- Cd2SSe in I-42d: r2SCAN+D4 average volume per atom 26.7 Å³/atom
- MgCN2 in R-3m, Ni(Mg) defect, 1 in 16: GGA-PBEsol substitution energy 3.88 eV
- SrCuRhSb2 in P4/nmm, (100)-oriented surface, 6.8 Å film: GGA-PBEsol vacuum work function 3.90 eV
- ScNbGe in P4/nmm: DFT-LDA (remark: doubtful: it includes the strain energy of another functional's geometry) enthalpy of formation -0.68 eV/atom
- Ti3Ni4 in R-3, Be(Ni) defect (14-fold site), 1 in 16: HSE (remark: doubtful: it includes the strain energy of another functional's geometry) substitution energy 0.24 eV
- BaAgCuSb2 in P4/nmm: HSE density of states N(E) averaged over approximately E_F ± 0.4 eV 0.284 states/eV per atom
- GaAlS3 in Cmc21, neutral Al vacancy, 30-atom cell: DFT-LDA (remark: doubtful: the moment doesn't fit the electron count, so bands are partly filled on this k-mesh) total spin magnetic moment of the cell 1.682 Bohr magnetons, maximum local spin moment 0.239 Bohr magnetons
- florenskyite (TiFeP): r²SCAN density of states N(E) averaged over approximately E_F ± 0.4 eV 0.664 states/eV per atom
- CsRbK2OI2 in I4mm, neutral Cs(Rb) defect, 35-atom cell, from the pure elements: DFT-LDA (remark: doubtful: it includes the strain energy of another functional's geometry) formation energy -0.19 eV
- Ba2Ag in I4/mmm, (110)-oriented surface, 11.5 Å film: N12 density of states N(E) averaged over approximately E_F ± 0.2 eV 1.170 states/eV per atom
- Bi3Se3O in P63/m, (0001)-oriented surface, 12.1 Å film: SevenNet-0 (machine-learned potential) surface energy γ 0.04 J m-2
- Hf2TaNbGe2 in Immm: r²SCAN density of states N(E) averaged over approximately E_F ± 0.2 eV 0.417 states/eV per atom